crystal; symmetry; case; functional; remark; result
tetragonal BaTiO3; P4mm; interstitial Ar; r2SCAN; "the perfect host is probably unstable at 0 K; the guest may have taken a host atom's site"; "Ar–O nearest-neighbour bond length for charge +2 2.33 angstrom; Ar–O nearest-neighbour bond length for charge 0 2.44 angstrom"
C-type lanthana; -; Ar interstitial; DD-RSH-CAM; -; "Ar–O nearest-neighbour bond length for charge 0 2.76 angstrom; Ar–O nearest-neighbour bond length for charge -1 2.74 angstrom"
cubic scandia; -; Ar interstitial; r2SCAN; this charge state isn't settled; Ar–O nearest-neighbour bond length for charge -2 2.37 angstrom